First-principles data

We ran HSE on RbMgSF [Cmcm] and found that its computed smallest direct gap is 3.81 eV. We ran r²SCAN on Pb2Nd2O7 [Fd-3m] (remark: 4f levels left out) and found that its computed smallest direct gap is 1.44 eV. We ran HSE on Ba₂LuTaO₆ (barium lutetium tantalate) [Fm3̄m] and found that its computed smallest direct gap is 5.05 eV. We ran HSE on TlV₃O₈ [Pc] and found that its computed smallest direct gap is 2.90 eV. When cubic caesium lead chloride is calculated with HSE, the computed smallest direct gap is 2.65 eV. When ScTi2S4Cl3 [P-3] is calculated with HSE, the computed smallest direct gap is 0.67 eV. When NbO₂Cl (niobium dioxychloride) [P2₁/m] is calculated with HSE, the computed smallest direct gap is 3.51 eV. We ran HSE on LiBiF6 [R-3] and found that its computed smallest direct gap is 5.21 eV. When LiAu(OH)₂ [Pccm] is calculated with HSE, the computed smallest direct gap is 2.18 eV. When Sr₂CdGe₃N₆ [I4̄2d] (NM calculation) is calculated with r²SCAN+rVV10, the computed smallest direct gap is 1.81 eV. When (NO₂)NO₂Cl₂F₄ [Pm] is calculated with r²SCAN+D4, the computed smallest direct gap is 3.13 eV. When lautite (CuAsS) [Pnma] is calculated with HSE, the computed smallest direct gap is 0.86 eV, the volumetric mass density is 4.80 g/cc and the energy relative to competing phases is -42 meV atom⁻¹. When CuAsS (lautite, Pna21) is measured, the density is 4.9 g/cm³.